DFT results

An O atom (bonded to 1 In, 1 Ga and 1 Zn; 3.82 Å from the defect) at interstitial H (charge +1; as a hydroxyl; nearest metals Zn at 2.3 Å, In at 2.4 Å, Ga at 2.6 Å, In at 2.6 Å and Ga at 2.8 Å) in a-InGaZnO (In:Ga:Zn = 1:2:1) was studied in r2SCAN meta-GGA (remark: not checked against measurements; a learned potential made the glass; without the cell's charged background, about 0.2 eV higher per unit of positive charge; with the core hole its sign may differ), where its O 1s binding energy shift in the initial-state approximation, relative to the O mean in the pristine film equals -0.04 eV and its initial-state contribution to the O 1s binding energy shift, referenced to the same atom with no defect present equals -0.03 eV.
Within r2SCAN meta-GGA, an O atom (bonded to 1 In, 1 Ga and 1 Zn; 2.80 Å from the defect) at an O vacancy holding one H (charge -1; as H on metal; the missing O was bonded to 1 Ga and 2 Zn; nearest metals Zn at 1.2 Å, Zn at 1.8 Å, Ga at 1.9 Å, Zn at 3.3 Å and Ga at 3.8 Å) in low-density non-crystalline InGaZnO$_4$ (mass density 5.53 g/cm³) (remark: not checked against measurements; a learned potential made the glass; it may ionize in a larger cell; metals trap two of the electrons, and in HSE06 such forms are almost never as stable as charge +1; without the cell's charged background, about 0.2 eV higher per unit of positive charge; with the core hole its sign may differ) is found to have an O 1s binding energy shift in the initial-state approximation, relative to the O mean in the pristine film of -0.40 eV and an initial-state contribution to the O 1s binding energy shift, referenced to the same atom with no defect present of -0.14 eV.
Within r2SCAN meta-GGA, an O atom (bonded to 2 In and 2 Zn; 3.45 Å from the defect) at an O vacancy with one H 3.8 Å away (charge -1; as H on metal; the missing O was bonded to 1 Ga and 2 Zn; the metals nearest to the vacant site are In at 1.6 Å, In at 1.8 Å, Zn at 1.9 Å, Zn at 3.5 Å and In at 3.6 Å) in a-InGaZnO (In:Ga:Zn = 5:1:3) (remark: not checked against measurements; a learned potential made the glass; it may ionize in a larger cell; metals trap two of the electrons, and in HSE06 such forms are almost never as stable as charge +1; without the cell's charged background, about 0.2 eV higher per unit of positive charge; with the core hole its sign may differ) is found to have an O 1s binding energy shift in the initial-state approximation, relative to the O mean in the pristine film of -0.38 eV and an initial-state contribution to the O 1s binding energy shift, referenced to the same atom with no defect present of -0.73 eV.
Within r2SCAN meta-GGA, an O atom (bonded to 3 In and 1 Zn; 2.83 Å from the defect) at an O vacancy (charge 0; the missing O was bonded to 3 In; nearest metals In at 1.7 Å, In at 1.8 Å, In at 2.1 Å, In at 3.5 Å and In at 3.8 Å) in amorphous indium zinc oxide with an atomic In:Zn ratio of 5:1 (remark: not checked against measurements; a learned potential made the glass; it may ionize in a larger cell; with the core hole its sign may differ) is found to have an O 1s binding energy shift in the initial-state approximation, relative to the O mean in the pristine film of 0.04 eV and an initial-state contribution to the O 1s binding energy shift, referenced to the same atom with no defect present of 0.20 eV.
An O atom (bonded to 2 In and 2 Ga; 3.10 Å from the defect) at an O vacancy (charge 0; the missing O was bonded to 1 In, 2 Ga and 1 Zn; nearest metals Ga at 1.5 Å, Zn at 1.8 Å, In at 2.3 Å, Ga at 2.8 Å and Zn at 3.1 Å) in amorphous In-Ga-Zn oxide (In:Ga:Zn = 1:4:1) was studied in r2SCAN meta-GGA (remark: not checked against measurements; a learned potential made the glass; with the core hole its sign may differ), where its O 1s binding energy shift in the initial-state approximation, relative to the O mean in the pristine film equals -0.12 eV and its initial-state contribution to the O 1s binding energy shift, referenced to the same atom with no defect present equals 0.04 eV.
An O atom (bonded to 1 In and 2 Ga; 2.91 Å from the defect) at an O vacancy (charge +2; the missing O was bonded to 1 In and 2 Ga; nearest metals Ga at 1.9 Å, Ga at 2.3 Å, In at 2.5 Å, In at 3.0 Å and Ga at 3.2 Å) in a-InGaZnO (In:Ga:Zn = 2:3:1) was studied in r2SCAN meta-GGA (remark: not checked against measurements; a learned potential made the glass; without the cell's charged background, about 0.2 eV higher per unit of positive charge; with the core hole its sign may differ), where its O 1s binding energy shift in the initial-state approximation, relative to the O mean in the pristine film equals -0.06 eV and its initial-state contribution to the O 1s binding energy shift, referenced to the same atom with no defect present equals 0.34 eV.
An O atom (bonded to 1 Ga and 3 Zn; 2.96 Å from the defect) at an O vacancy with one H 3.6 Å away (charge -1; as H on metal; the missing O was bonded to 4 Zn; the metals nearest to the vacant site are Zn at 1.6 Å, In at 1.6 Å, Zn at 1.9 Å, Zn at 3.3 Å and Zn at 3.5 Å) in a-InGaZnO (In:Ga:Zn = 1:3:6) was studied in r2SCAN meta-GGA (remark: not checked against measurements; a learned potential made the glass; metals trap two of the electrons, and in HSE06 such forms are almost never as stable as charge +1; without the cell's charged background, about 0.2 eV higher per unit of positive charge; with the core hole its sign may differ), where its O 1s binding energy shift in the initial-state approximation, relative to the O mean in the pristine film equals 0.42 eV and its initial-state contribution to the O 1s binding energy shift, referenced to the same atom with no defect present equals 0.05 eV.
An O atom (bonded to 2 In and 1 Ga; 3.88 Å from the defect) at interstitial H (charge +1; as a hydroxyl; nearest metals Ga at 2.4 Å, In at 2.8 Å, Ga at 2.8 Å, In at 3.0 Å and Ga at 3.1 Å) in amorphous In-Ga oxide (In:Ga = 1:2) was studied in r2SCAN meta-GGA (remark: not checked against measurements; a learned potential made the glass; without the cell's charged background, about 0.2 eV higher per unit of positive charge; with the core hole its sign may differ), where its O 1s binding energy shift in the initial-state approximation, relative to the O mean in the pristine film equals -0.12 eV and its initial-state contribution to the O 1s binding energy shift, referenced to the same atom with no defect present equals 0.08 eV.
Within r2SCAN meta-GGA, an O atom (bonded to 3 In and 1 Ga; 3.53 Å from the defect) at interstitial H (charge +1; as a hydroxyl; nearest metals Ga at 2.4 Å, In at 2.6 Å, Ga at 2.7 Å, Ga at 3.1 Å and Ga at 3.2 Å) in a-InGaZnO (In:Ga:Zn = 3:2:1) (remark: not checked against measurements; a learned potential made the glass; includes a lasting rearrangement of the glass; without the cell's charged background, about 0.2 eV higher per unit of positive charge; with the core hole its sign may differ) is found to have an O 1s binding energy shift in the initial-state approximation, relative to the O mean in the pristine film of 0.36 eV and an initial-state contribution to the O 1s binding energy shift, referenced to the same atom with no defect present of 0.13 eV.
An O atom (bonded to 1 In and 3 Zn; 3.01 Å from the defect) at an O vacancy holding one H (charge +1; as H on metal; the missing O was bonded to 4 Zn; nearest metals Zn at 1.9 Å, Zn at 2.0 Å, Zn at 2.1 Å, Zn at 2.7 Å and Zn at 3.4 Å) in amorphous indium zinc oxide with an atomic In:Zn ratio of 1:3 was studied in r2SCAN meta-GGA (remark: not checked against measurements; a learned potential made the glass; without the cell's charged background, about 0.2 eV higher per unit of positive charge; with the core hole its sign may differ), where its O 1s binding energy shift in the initial-state approximation, relative to the O mean in the pristine film equals 0.44 eV and its initial-state contribution to the O 1s binding energy shift, referenced to the same atom with no defect present equals 0.29 eV.
Within r2SCAN meta-GGA, an O atom (bonded to 3 In; 2.52 Å from the defect) at interstitial H (charge +1; as a hydroxyl; nearest metals In at 2.4 Å, In at 2.6 Å, In at 2.6 Å, In at 2.8 Å and In at 2.9 Å) in amorphous In-Ga oxide (In:Ga = 3:1) (remark: not checked against measurements; a learned potential made the glass; without the cell's charged background, about 0.2 eV higher per unit of positive charge; with the core hole its sign may differ) is found to have an O 1s binding energy shift in the initial-state approximation, relative to the O mean in the pristine film of -0.09 eV and an initial-state contribution to the O 1s binding energy shift, referenced to the same atom with no defect present of 0.08 eV.
Within r2SCAN meta-GGA, an O atom (bonded to 2 In and 1 Zn; to 3 In and 1 Zn without the defect; 2.63 Å from the defect) at an O vacancy with one H 4.0 Å away (charge -1; as H on metal; the missing O was bonded to 2 In and 2 Zn; the metals nearest to the vacant site are In at 1.3 Å, In at 1.7 Å, In at 2.8 Å, Zn at 3.8 Å and Ga at 3.8 Å) in a-InGaZnO (In:Ga:Zn = 3:1:2) (remark: not checked against measurements; a learned potential made the glass; metals trap two of the electrons, and in HSE06 such forms are almost never as stable as charge +1; without the cell's charged background, about 0.2 eV higher per unit of positive charge; with the core hole its sign may differ) is found to have an O 1s binding energy shift in the initial-state approximation, relative to the O mean in the pristine film of -0.54 eV and an initial-state contribution to the O 1s binding energy shift, referenced to the same atom with no defect present of -0.59 eV.
An O atom (bonded to 2 In and 1 Ga; to 3 In and 1 Ga without the defect; 2.47 Å from the defect) at an O vacancy with one H 4.1 Å away (charge -1; as H on metal; the missing O was bonded to 1 In and 2 Ga; the metals nearest to the vacant site are In at 1.6 Å, In at 1.6 Å, In at 2.9 Å, In at 3.2 Å and Ga at 3.5 Å) in amorphous indium gallium oxide with an atomic In:Ga ratio of 2:1 was studied in r2SCAN meta-GGA (remark: not checked against measurements; a learned potential made the glass; metals trap two of the electrons, and in HSE06 such forms are almost never as stable as charge +1; without the cell's charged background, about 0.2 eV higher per unit of positive charge; with the core hole its sign may differ), where its O 1s binding energy shift in the initial-state approximation, relative to the O mean in the pristine film equals -0.55 eV and its initial-state contribution to the O 1s binding energy shift, referenced to the same atom with no defect present equals -0.50 eV.
Within r2SCAN meta-GGA, an O atom (of a hydroxyl; neighbours Ga at 1.98 Å (which has 5 O), Zn at 2.08 Å (5 O), Zn at 2.25 Å (5 O); H at 0.983 Å; 0.98 Å from the defect) at interstitial H (charge +1; as a hydroxyl; nearest metals Zn at 2.5 Å, Ga at 2.5 Å, Zn at 2.5 Å, Zn at 2.6 Å and Ga at 2.8 Å) in amorphous gallium zinc oxide with an atomic Ga:Zn ratio of 1:1 (remark: not checked against measurements; a learned potential made the glass; includes a lasting rearrangement of the glass; without the cell's charged background, about 0.2 eV higher per unit of positive charge; with the core hole its sign may differ) is found to have an O 1s binding energy shift in the initial-state approximation, relative to the O mean in the pristine film of 0.97 eV and an initial-state contribution to the O 1s binding energy shift, referenced to the same atom with no defect present of 1.16 eV.
Within r2SCAN meta-GGA, an O atom (bonded to 2 In and 1 Ga; 3.10 Å from the defect) at an O vacancy holding one H (charge +1; as H on metal; the missing O was bonded to 1 In and 2 Ga; nearest metals Ga at 1.6 Å, In at 2.2 Å, Ga at 2.8 Å, In at 3.4 Å and Ga at 3.6 Å) in amorphous indium gallium oxide with an atomic In:Ga ratio of 1:1 (remark: not checked against measurements; a learned potential made the glass; includes a lasting rearrangement of the glass; without the cell's charged background, about 0.2 eV higher per unit of positive charge; with the core hole its sign may differ) is found to have an O 1s binding energy shift in the initial-state approximation, relative to the O mean in the pristine film of -0.34 eV and an initial-state contribution to the O 1s binding energy shift, referenced to the same atom with no defect present of -0.02 eV.
An O atom (bonded to 1 In, 1 Ga and 1 Zn; 3.56 Å from the defect) at an O vacancy with one H 3.1 Å away (charge -1; as H on metal; the missing O was bonded to 2 Ga and 1 Zn; the metals nearest to the vacant site are In at 1.8 Å, Zn at 2.1 Å, Ga at 2.7 Å, In at 3.0 Å and Ga at 3.1 Å) in a-InGaZnO (In:Ga:Zn = 1:1:2) was studied in r2SCAN meta-GGA (remark: not checked against measurements; a learned potential made the glass; it may ionize in a larger cell; metals trap two of the electrons, and in HSE06 such forms are almost never as stable as charge +1; without the cell's charged background, about 0.2 eV higher per unit of positive charge; with the core hole its sign may differ), where its O 1s binding energy shift in the initial-state approximation, relative to the O mean in the pristine film equals -0.38 eV and its initial-state contribution to the O 1s binding energy shift, referenced to the same atom with no defect present equals 0.07 eV.
Within r2SCAN meta-GGA, an O atom (bonded to 1 In and 3 Zn; 2.77 Å from the defect) at interstitial H (charge -1; as H on metal; nearest metals In at 1.9 Å, In at 2.0 Å, Zn at 2.8 Å, In at 2.9 Å and Zn at 3.1 Å) in amorphous indium zinc oxide with an atomic In:Zn ratio of 1:2 (remark: not checked against measurements; a learned potential made the glass; usually not the lowest form at this charge; without the cell's charged background, about 0.2 eV higher per unit of positive charge; with the core hole its sign may differ) is found to have an O 1s binding energy shift in the initial-state approximation, relative to the O mean in the pristine film of -0.66 eV and an initial-state contribution to the O 1s binding energy shift, referenced to the same atom with no defect present of -0.14 eV.
Within r2SCAN meta-GGA, an O atom (bonded to 3 Ga; 3.74 Å from the defect) at interstitial H (charge -1; as H on metal; nearest metals Ga at 1.6 Å, Ga at 2.7 Å, Ga at 3.2 Å, Ga at 3.2 Å and Zn at 3.4 Å) in amorphous gallium zinc oxide with an atomic Ga:Zn ratio of 5:1 (remark: not checked against measurements; a learned potential made the glass; usually not the lowest form at this charge; includes a lasting rearrangement of the glass; without the cell's charged background, about 0.2 eV higher per unit of positive charge; with the core hole its sign may differ) is found to have an O 1s binding energy shift in the initial-state approximation, relative to the O mean in the pristine film of 0.69 eV and an initial-state contribution to the O 1s binding energy shift, referenced to the same atom with no defect present of -0.11 eV.
Within r2SCAN meta-GGA, an O atom (of a hydroxyl; neighbours Ga at 1.98 Å (which has 6 O), In at 2.23 Å (7 O); H at 0.964 Å; 0.96 Å from the defect) at interstitial H (charge -1; as a hydroxyl; nearest metals Ga at 2.6 Å, In at 2.7 Å, Ga at 2.8 Å, Ga at 3.1 Å and Ga at 3.2 Å) in amorphous indium gallium oxide with an atomic In:Ga ratio of 1:5 (remark: not checked against measurements; a learned potential made the glass; metals trap two of the electrons, and in HSE06 such forms are almost never as stable as charge +1; includes a lasting rearrangement of the glass; without the cell's charged background, about 0.2 eV higher per unit of positive charge; with the core hole its sign may differ) is found to have an O 1s binding energy shift in the initial-state approximation, relative to the O mean in the pristine film of 0.07 eV and an initial-state contribution to the O 1s binding energy shift, referenced to the same atom with no defect present of 1.10 eV.
An O atom (bonded to 3 In and 1 Zn; 2.71 Å from the defect) at an O vacancy holding one H (charge -1; as H on metal; the missing O was bonded to 2 In and 2 Zn; nearest metals Zn at 1.5 Å, In at 1.7 Å, Zn at 2.1 Å, In at 2.5 Å and In at 3.5 Å) in a-InGaZnO (In:Ga:Zn = 2:1:3) was studied in r2SCAN meta-GGA (remark: not checked against measurements; a learned potential made the glass; it may ionize in a larger cell; metals trap two of the electrons, and in HSE06 such forms are almost never as stable as charge +1; without the cell's charged background, about 0.2 eV higher per unit of positive charge; with the core hole its sign may differ), where its O 1s binding energy shift in the initial-state approximation, relative to the O mean in the pristine film equals 0.08 eV and its initial-state contribution to the O 1s binding energy shift, referenced to the same atom with no defect present equals -0.01 eV.
An O atom (bonded to 4 Zn; 3.06 Å from the defect) at an O vacancy with one H 4.0 Å away (charge -1; as H on metal; the missing O was bonded to 4 Zn; the metals nearest to the vacant site are In at 1.9 Å, Zn at 2.0 Å, Zn at 2.0 Å, Zn at 2.0 Å and In at 3.2 Å) in amorphous indium zinc oxide with an atomic In:Zn ratio of 1:5 was studied in r2SCAN meta-GGA (remark: not checked against measurements; a learned potential made the glass; it may ionize in a larger cell; metals trap two of the electrons, and in HSE06 such forms are almost never as stable as charge +1; without the cell's charged background, about 0.2 eV higher per unit of positive charge; with the core hole its sign may differ), where its O 1s binding energy shift in the initial-state approximation, relative to the O mean in the pristine film equals 0.04 eV and its initial-state contribution to the O 1s binding energy shift, referenced to the same atom with no defect present equals 0.04 eV.
An O atom (neighbours Ga at 1.83 Å (which has 4 O), Ga at 1.88 Å (5 O), Ga at 2.03 Å (5 O)) in non-crystalline Ga$_2$O$_3$ (non-defective cell, melt-quench realization 5) was studied in r2SCAN meta-GGA (remark: not checked against measurements; a learned potential made the glass), where its O 1s binding energy shift in the initial-state approximation, relative to the O mean in the pristine film equals -0.18 eV.
An O atom (bonded to 3 In; 2.66 Å from the defect) at an O vacancy (charge 0; the missing O was bonded to 3 In and 1 Zn; nearest metals In at 2.1 Å, In at 2.1 Å, Zn at 2.6 Å, In at 2.9 Å and Zn at 3.7 Å) in a-InGaZnO (In:Ga:Zn = 10:1:1) was studied in r2SCAN meta-GGA (remark: not checked against measurements; a learned potential made the glass; with the core hole its sign may differ), where its O 1s binding energy shift in the initial-state approximation, relative to the O mean in the pristine film equals -0.06 eV and its initial-state contribution to the O 1s binding energy shift, referenced to the same atom with no defect present equals 0.21 eV.
Within r2SCAN meta-GGA, an O atom (bonded to 3 In and 1 Ga; 3.02 Å from the defect) at an O vacancy holding two H (charge +2; as one H on metal and a hydroxyl; the missing O was bonded to 3 In and 1 Zn; nearest metals In at 2.1 Å, In at 2.2 Å, Zn at 2.7 Å, In at 2.7 Å and Zn at 2.9 Å) in a-InGaZnO (In:Ga:Zn = 3:1:1) (remark: not checked against measurements; a learned potential made the glass; without the cell's charged background, about 0.2 eV higher per unit of positive charge; with the core hole its sign may differ) is found to have an O 1s binding energy shift in the initial-state approximation, relative to the O mean in the pristine film of 0.37 eV and an initial-state contribution to the O 1s binding energy shift, referenced to the same atom with no defect present of 0.05 eV.
Within r2SCAN meta-GGA, an O atom (bonded to 4 In; 3.52 Å from the defect) at an O vacancy holding two H (charge 0; as two H on metals; the missing O was bonded to 4 In; nearest metals In at 1.7 Å, In at 2.4 Å, In at 2.4 Å, In at 2.8 Å and Zn at 3.7 Å) in amorphous indium zinc oxide with an atomic In:Zn ratio of 2:1 (remark: not checked against measurements; a learned potential made the glass; includes a lasting rearrangement of the glass; with the core hole its sign may differ) is found to have an O 1s binding energy shift in the initial-state approximation, relative to the O mean in the pristine film of 0.50 eV and an initial-state contribution to the O 1s binding energy shift, referenced to the same atom with no defect present of 0.19 eV.
An O atom (bonded to 1 In, 1 Ga and 1 Zn; to 1 In, 1 Ga and 2 Zn without the defect; 2.86 Å from the defect) at an O vacancy holding one H (charge +1; as H on metal; the missing O was bonded to 1 In and 2 Zn; nearest metals Zn at 1.7 Å, Zn at 1.7 Å, Zn at 2.8 Å, In at 3.0 Å and In at 3.3 Å) in amorphous In-Ga-Zn oxide (In:Ga:Zn = 1:1:4) was studied in r2SCAN meta-GGA (remark: not checked against measurements; a learned potential made the glass; includes a lasting rearrangement of the glass; without the cell's charged background, about 0.2 eV higher per unit of positive charge; with the core hole its sign may differ), where its O 1s binding energy shift in the initial-state approximation, relative to the O mean in the pristine film equals -0.23 eV and its initial-state contribution to the O 1s binding energy shift, referenced to the same atom with no defect present equals -0.70 eV.
An O atom (neighbours Ga at 1.93 Å (which has 4 O), Zn at 1.95 Å (4 O), In at 2.14 Å (6 O); 2.53 Å from the defect) at an O vacancy holding one H (charge -1; as H on metal; the missing O was bonded to 1 In, 1 Ga and 1 Zn; nearest metals Zn at 1.5 Å, Ga at 1.8 Å, In at 2.0 Å, Ga at 2.7 Å and Zn at 3.5 Å) in amorphous In-Ga-Zn oxide (In:Ga:Zn = 2:1:1) was studied in r2SCAN meta-GGA (remark: not checked against measurements; a learned potential made the glass; the structure isn't a minimum in HSE06; it may ionize in a larger cell; metals trap two of the electrons, and in HSE06 such forms are almost never as stable as charge +1; without the cell's charged background, about 0.2 eV higher per unit of positive charge; with the core hole its sign may differ), where its O 1s binding energy shift in the initial-state approximation, relative to the O mean in the pristine film equals -0.57 eV and its initial-state contribution to the O 1s binding energy shift, referenced to the same atom with no defect present equals -0.75 eV.
An O atom (bonded to 2 In, 1 Ga and 1 Zn; 3.72 Å from the defect) at an O vacancy holding two H (charge +2; as one H on metal and a hydroxyl; the missing O was bonded to 3 In and 1 Zn; nearest metals In at 2.1 Å, In at 2.3 Å, Zn at 2.3 Å, In at 2.6 Å and Ga at 3.3 Å) in a-InGaZnO (In:Ga:Zn = 4:1:1) was studied in r2SCAN meta-GGA (remark: not checked against measurements; a learned potential made the glass; without the cell's charged background, about 0.2 eV higher per unit of positive charge; with the core hole its sign may differ), where its O 1s binding energy shift in the initial-state approximation, relative to the O mean in the pristine film equals 0.47 eV and its initial-state contribution to the O 1s binding energy shift, referenced to the same atom with no defect present equals 0.17 eV.
Within r2SCAN meta-GGA, an O atom (bonded to 1 Ga and 3 Zn; 2.70 Å from the defect) at an O vacancy holding one H (charge +1; as H on metal; the missing O was bonded to 1 Ga and 2 Zn; nearest metals Ga at 1.7 Å, Zn at 1.9 Å, Zn at 2.1 Å, Ga at 3.2 Å and Zn at 3.2 Å) in amorphous gallium zinc oxide with an atomic Ga:Zn ratio of 1:5 (remark: not checked against measurements; a learned potential made the glass; without the cell's charged background, about 0.2 eV higher per unit of positive charge; with the core hole its sign may differ) is found to have an O 1s binding energy shift in the initial-state approximation, relative to the O mean in the pristine film of 0.43 eV and an initial-state contribution to the O 1s binding energy shift, referenced to the same atom with no defect present of 0.43 eV.
An O atom (bonded to 3 In and 1 Zn; 2.77 Å from the defect) at interstitial H (charge -1; as H on metal; nearest metals Zn at 1.6 Å, In at 2.0 Å, Zn at 2.4 Å, Zn at 2.6 Å and Zn at 3.2 Å) in a-InGaZnO (In:Ga:Zn = 5:1:6) was studied in r2SCAN meta-GGA (remark: not checked against measurements; a learned potential made the glass; usually not the lowest form at this charge; includes a lasting rearrangement of the glass; without the cell's charged background, about 0.2 eV higher per unit of positive charge; with the core hole its sign may differ), where its O 1s binding energy shift in the initial-state approximation, relative to the O mean in the pristine film equals 0.17 eV and its initial-state contribution to the O 1s binding energy shift, referenced to the same atom with no defect present equals -0.01 eV.
Within r2SCAN meta-GGA, an O atom (neighbours Ga at 1.84 Å (which has 4 O), Ga at 1.85 Å (4 O), Ga at 2.10 Å (4 O); 2.41 Å from the defect) at interstitial H (charge -1; as H on metal; nearest metals Ga at 1.6 Å, Zn at 1.8 Å, Ga at 2.9 Å, Ga at 3.2 Å and Zn at 3.2 Å) in amorphous gallium zinc oxide with an atomic Ga:Zn ratio of 2:1 (remark: not checked against measurements; a learned potential made the glass; usually not the lowest form at this charge; without the cell's charged background, about 0.2 eV higher per unit of positive charge; with the core hole its sign may differ) is found to have an O 1s binding energy shift in the initial-state approximation, relative to the O mean in the pristine film of -0.21 eV and an initial-state contribution to the O 1s binding energy shift, referenced to the same atom with no defect present of -0.91 eV.